PBEsol gives Sc2ZrTaN4 (P2/m) (+0.75% uniaxial strain along [001]) a theoretical band gap of 0.0 eV. AK13 predicts that As$_{4}$SO$_{7}$ (P-1) has a theoretical band gap of 3.9 eV.